Computed values

At the CCSD(T)//ωB97X-D3(BJ) level, the gas-phase DEA channel Ir(C2H4)(CO) + e⁻ → Ir(CO)⁻ + C2H4 (remark: not checked against measurements; includes a large, rough spin-orbit shift) shows a thermochemical threshold at 0 K of 0.15 eV.
At the PBE0-D3(BJ)//ωB97X-D3(BJ) level, the gas-phase ion-pair formation e⁻ + SiH2(OEt) → SiH2⁻ + OEt⁺ (rearranged) + e⁻ (remark: not checked against measurements) shows a thermochemical threshold at 0 K of 8.87 eV.
According to ωB97M-V//ωB97X-D3(BJ), the gas-phase dissociative ionization e⁻ + Rh(MeCp)2 → Rh(MeCp)⁺ + MeCp + 2 e⁻ (remark: not checked against measurements) has a thermochemical threshold at 0 K of 10.03 eV.
According to PBE0-D3(BJ)//ωB97X-D3(BJ), the gas-phase ion-pair formation e⁻ + Al(NEtMe)2 → Al(NEtMe)⁺ + NEtMe⁻ + e⁻ (remark: not checked against measurements) has a thermochemical threshold at 0 K of 9.06 eV.
At the PBE0-D3(BJ)//ωB97X-D3(BJ) level, the gas-phase dissociative electron attachment e⁻ + Ru(dmae)2 → Ru(dmae) + dmae⁻ (dmae: 2-dimethylaminoethoxo) (remark: not checked against measurements; a ground state's spin is unsure) shows a thermochemical threshold at 0 K of 3.42 eV.
According to PBE0-D3(BJ)//ωB97X-D3(BJ), the gas-phase dissociative ionization e⁻ + LaH(vinyl)2 → LaH(vinyl) + C2H3⁺ + 2 e⁻ (remark: not checked against measurements) has a thermochemical threshold at 0 K of 11.94 eV.
According to PBE0-D3(BJ)//ωB97X-D3(BJ), the gas-phase dissociative electron attachment e⁻ + AlMe2Cl → AlMeCl + CH3⁻ (remark: not checked against measurements) has a thermochemical threshold at 0 K of 3.47 eV.
At the r2SCAN-D4//ωB97X-D3(BJ) level, the polar dissociation of an isolated YI2(OH) molecule to YI(OH)⁺ and I⁻ by electron impact (remark: not checked against measurements) shows a thermochemical threshold at 0 K of 6.94 eV.
At the r2SCAN-D4//ωB97X-D3(BJ) level, the gas-phase dissociative ionization e⁻ + disilazane → NSi2H6⁺ (rearranged) + H + 2 e⁻ (remark: not checked against measurements) shows a thermochemical threshold at 0 K of 10.44 eV.
At the r2SCAN-D4//ωB97X-D3(BJ) level, the gas-phase dissociative ionization e⁻ + InHMeCl → InHCl⁺ + CH3 + 2 e⁻ (remark: not checked against measurements) shows a thermochemical threshold at 0 K of 9.92 eV.
At the r2SCAN-D4//ωB97X-D3(BJ) level, the gas-phase ion-pair formation e⁻ + CuCl(NCMe) → Cu(NCMe)⁺ + Cl⁻ + e⁻ (NCMe: acetonitrile) (remark: not checked against measurements) shows a thermochemical threshold at 0 K of 7.47 eV.
According to ωB97M-V//ωB97X-D3(BJ), the gas-phase dissociative ionization e⁻ + Hf(MeCp)2Me(OMe) → Hf(MeCp)2Me + OCH3⁺ (rearranged) + 2 e⁻ (remark: not checked against measurements) has a thermochemical threshold at 0 K of 11.79 eV.
According to r2SCAN-D4//ωB97X-D3(BJ), the gas-phase DEA reaction GeCl(NH2) + e⁻ → Ge(NH2) + Cl⁻ (remark: not checked against measurements) has a thermochemical threshold at 0 K of 0.63 eV.
According to PBE0-D3(BJ)//ωB97X-D3(BJ), the gas-phase dissociative ionization e⁻ + In(EtCp)Me2 → InMe2⁺ + EtCp + 2 e⁻ (remark: not checked against measurements) has a thermochemical threshold at 0 K of 8.28 eV.
At the r2SCAN-D4//ωB97X-D3(BJ) level, the gas-phase dissociative electron attachment e⁻ + SbO(OH)2 → SbO(OH) + OH⁻ (remark: not checked against measurements) shows a thermochemical threshold at 0 K of 0.29 eV.
According to PBE0-D3(BJ)//ωB97X-D3(BJ), the gas-phase dissociative electron attachment e⁻ + AuCl3 → AuCl2 + Cl⁻ (remark: not checked against measurements) has a thermochemical threshold at 0 K of -2.26 eV.